Ta2Se3S (space group P3m1), neutral sulfur antisite on the selenium site (site 3 of 3), 24-site supercell by PBE+D3(BJ) → DOS near EF (about ±0.4 eV) 0.481 states/eV per atom